DFT results

r2SCAN+D3(BJ) run on W2S2SeTe (space group P3m1, #156), neutral selenium antisite on the tellurium site, 24-atom cell finished: average displacement of first-nearest-neighbor atoms away from the defect site = -0.028 Å, largest displacement of a host atom = 0.029 Å
GGA-PBEsol run on Cd3Zn3S5Se (space group P3m1, #156), neutral missing zinc atom (site 3 of 3), 36-atom cell finished: average displacement of first-nearest-neighbor atoms away from the defect site = 0.041 Å, largest displacement of a host atom = 0.254 Å